Computed values

crystal  symmetry  case  functional  magnetization M [Bohr magnetons per atom]
Ti  -  (10-10) film, about 13 Å thick, with Ag for the outermost Ti  PBE  0.21
strontium manganese phosphide SrMn2P2  P-3m1, no. 164  -  PBEsol  0.71
rutile vanadium(IV) oxide  P4_2/mnm, no. 136  -  PW91  0.33
TiIn intermetallic  P-6m2, no. 187  (11-20) slab, t_film = 9.3 Å  PBE  0.04
VF2  P42/mnm  (001) surface, 6.5 Å film  PW91  1.00
vanadium tin sulfide VSnS4  P2/m, no. 10  two-dimensional crystal, 3 ML  HSE06  0.17
CoI2 (cobalt diiodide)  P-3m1, no. 164  two-dimensional crystal, 4 ML  LDA  0.33
cesium manganese phosphide CsMnP  P4/nmm, no. 129  -  PBEsol  0.55
Co  Fm-3m  (001) surface, 8.7 Å film  PBEsol  1.73
hafnium titanium vanadium oxide HfTi2VO8  Cm, no. 8  -  TPSS  0.08
LiFeAs (lithium iron arsenide)  P4/nmm, no. 129  (100) slab, t_film = 5.7 Å  PBE  0.53
BaO6RuSnSr  I-4, no. 82  -  PBE  0.20